Formula & Symmetry & System & Theory & Remark & Substitution energy [eV] \\
\hline
SiSn & Cm & antimony at the tin position (site 5 of 5), 1 in 15 & PET-OMat-S (machine-learned potential) & - & 0.44 \\
ZnRhHf₄ & P4/mmm & niobium at the hafnium position (13-fold site), 1 in 16 & AM05 & doubtful: it includes the strain energy of another functional's geometry & 0.60 \\
InSc₂Y₃N₆ & Cm & phosphorus at the nitrogen position (next to 2 In, 3 Sc and 1 Y), 1 in 12 & SevenNet-0+D3(BJ) (machine-learned potential) & - & 1.78 \\
SnSi₄C₅ & Cm & germanium at the silicon position (site 1 of 4), 1 in 12 & WC & doubtful: it includes the strain energy of another functional's geometry & 1.26 \\
HfZrGa6 & P4/mmm & Al substituting for Ga (next to 8 Ga and 4 Hf), 1 in 24 & BEEF-vdW & doubtful: it includes the strain energy of another functional's geometry & -0.05 \\
MgCd3Zn2O6 & Pm & In substituting for Mg, 1 in 4 & DFT-r2SCAN & - & 2.14 \\
Al₃Ga₅As₆Sb₂ & Pm & tin at the antimony position (next to 1 Al and 3 Ga), 1 in 4 & PET-OMAD-S (machine-learned potential) & - & 0.82 \\
Ga₅InP₃As₃ & Pmm2 & germanium at the arsenic position (site 1 of 2), 1 in 6 & DFT-r2SCAN & - & 1.51 \\
AlCe₃C & Pm3̄m & zinc at the aluminum position, 1 in 8 & SevenNet-l3i5 (machine-learned potential) & - & 0.45 \\
Al₂BP₂As & P3m1 & silicon at the aluminum position (site 4 of 4), 1 in 16 & DFT-PBEsol & - & 0.92 \\
α-iron disilicide & - & vanadium at the silicon position, 1 in 16 & DFT-HSE06 & - & 1.15 \\
Zn₄Hg₂S₃Se₃ & P1 & magnesium at the zinc position (site 2 of 4), 1 in 8 & optB88-vdW & doubtful: it includes the strain energy of another functional's geometry & -1.17 \\